We ran DFT-HSE06 on MgCu2SiTe3S (space group Pc) and found that its enthalpy of mixing ΔH_mix from the Pmn21 end members MgCu2SiS4 and MgCu2SiTe4 is 29.54 meV per atom.